cubic magnesium thiochromite (MgCr2S4) in Fd-3m by r²SCAN => zz component of the Mg electric-field-gradient tensor in its principal axis system 0.00 ×10²¹ V/m², zz component of the Cr electric-field-gradient tensor in its principal axis system -1.06 ×10²¹ V/m², chromium electric field gradient (EFG) asymmetry parameter 0.00, unsigned quadrupole coupling constant (QCC) of Cr 3.86 MHz, highest nuclear quadrupole resonance frequency of chromium 1.93 MHz, zz component of the S electric-field-gradient tensor in its principal axis system -0.79 ×10²¹ V/m²
triclinic C13H9N2O3ReS in P-1 by r2SCAN+rVV10 => zz component of the Re electric-field-gradient tensor in its principal axis system 4.28 ×10²¹ V/m², rhenium electric field gradient (EFG) asymmetry parameter 0.91, unsigned quadrupole coupling constant (QCC) of Re 201 MHz, highest nuclear quadrupole resonance frequency of rhenium 53.8 MHz, zz component of the S electric-field-gradient tensor in its principal axis system 17.1 ×10²¹ V/m², sulfur electric field gradient (EFG) asymmetry parameter 0.79